DFT results

Compound & Space group & System & Theory & Remark & Result \\
\hline
DyPdBi & F-43m & - & PBEsol & doubtful: the cells may be in different spin or electronic states, so their differences needn't come from the stated change & electronic DOS in a window of about ±0.4 eV centered on the Fermi energy 2.017 states/eV per atom; highest spin magnetic moment among all atomic sites 4.744 μB \\
YB₄ & #127 & Ta substitutional on Y (TaY), 1-in-8 replacement & HSE06 & - & substitution energy E_sub 3.89 eV \\